Calculated properties

Formula	Space group	Case	Method	Remark	Trap level E_t − E_v (0/−) [eV]	Trap depth E_c − E_t (0/−) [eV]
BeZn₄S₅	#119	Li_{Be}	r²SCAN with HSE06 band edges	further charges may be stable	0.23	3.52